Calculations on In incorporated on the Ge sublattice in kesterite CZGeS (1/4 substitution) with DFT-r2SCAN yield a lattice parameter along the a axis of 5.316 angstrom, a length of lattice vector c of 10.67 angstrom, an average distance from the dopant site to its 4 nearest neighbors of 2.448 angstrom and a relative change in volume per atom of 1.735 %.